First-principles data

When fluorite-type LuH2 [Fm-3m] is calculated with r²SCAN, the nearest-neighbour Lu–H distance is 2.16 Å.